Formula & Space group & System & Functional & Remark & Theoretical band-gap energy [eV] \\
\hline
IrCoGa2 & P4/mmm & (110) facet, film thickness 8.3 Å & r²SCAN & - & 0.00 \\
Zn2Hg2S3Se & Pm & - & PBEsol & doubtful: the gap is so narrow that the bands may be crossed or inverted & 0.13 \\
NiAuIn4 & P4/mmm & (101) surface, 3.7 Å film & HSE06 & - & 0.00 \\
CsO3 & P2_1/c & - & TASK & - & 0.00 \\
Zr2PdAl & P4/mmm & (110) facet, film thickness 8.5 Å & HSE12s & - & 0.00 \\
Pt2Pd4In & C2/m & (100) facet, film thickness 8.6 Å & HSE06 & - & 0.00 \\
Sc6RuGe2 & P-62m & (10-10) surface, 6.2 Å film & PBEsol & - & 0.00 \\
In2Al3GaN6 & Pm & - & HSE06 & - & 2.41 \\
RuRh3 & I4/mmm & (100) facet, film thickness 5.7 Å & HSE06 & - & 0.00 \\
HgBi2 & P-3m1 & (10-10) facet, film thickness 3.9 Å & r²SCAN & - & 0.00 \\
Hf4SnC2Se & P-6m2 & - & r²SCAN & - & 0.00 \\
ZrNiSi2 & Cmcm & (001) facet, film thickness 7.6 Å & HSE06 & - & 0.00 \\